With BEEF-vdW, we obtain for substitutional silver on the niobium site in cubic Ir3Nb in Pm-3m, no. 221 (12.5% Ag) a density of states N(E) averaged over approximately EF ± 0.4 eV of 0.627 states/eV per atom.
Calculations on the (001) surface of Sr4RhPt in C2/c (5.6 Å film) with vdW-DF2 (remark: doubtful: it includes the strain energy of another functional's geometry) yield a surface energy γ of 0.3 J/m^2.
With r²SCAN, we obtain for a neutral vacant oxygen site (site 2 of 2) in tetragonal ScSi2TaO8 in I-4, no. 82 (24-atom cell, from the pure elements) a defect formation energy of 5.9 eV.
Calculations on an orthorhombic Y2SSe2(010) slab in Immm, no. 71 (8.4 Å film) with HSE06 yield an average nearest-neighbor distance of 2.747 angstrom, a film thickness measured between the outermost atomic centers of 6.336 angstrom and a shortest interatomic distance d_min of 2.716 angstrom.
Calculations on Mn substituting for Mo in β-MoB2 in R-3m (1 in 8) with PET-OMat-S (machine-learned potential) yield an energy of substitution of 0.7 eV.
Calculations on Mo3RuCo2Si3 in P3m1 with MACE-MPA-0 (machine-learned potential) yield a bulk elastic modulus of 170 GPa.
Calculations on As substituting for Ge in Ca3PdIn3Ge2 in P31m (1 in 6) with r2SCAN+SOC (remark: doubtful: the k-mesh, or the interpolation on it, may be too coarse) yield a density of states N(E) averaged over approximately EF ± 0.4 eV of 0.255 states/eV per atom.
Calculations on the (110) surface of CaZrIr2 in P4/mmm (4.5 Å film) with HSE03 yield a density of states N(E) averaged over approximately EF ± 0.2 eV of 0.407 states/eV per atom.
Calculations on a neutral arsenic antisite on the palladium site (site 1 of 3) in tetragonal ZnPd4Ba2As3 in P-4m2, no. 115 (30-atom cell) with HSE06 yield a density of states N(E) averaged over approximately EF ± 0.4 eV of 0.349 states/eV per atom.
Calculations on a sheet of CdI2 in P-3m1 (1 layer) with r2SCAN+D3(BJ) yield a cleaving energy of 0.2 J/m^2.
With HSE06, we obtain for monoclinic CaWO4 (calcium tungsten oxide) in C2/c, no. 15 a unit cell dimension a of 5.262 angstrom and a cell parameter along the c axis of 11.40 angstrom.
Calculations on an orthorhombic Ru6NbTi5(001) slab in Immm, no. 71 (6.5 Å film) with r²SCAN yield a WF of 4.6 eV.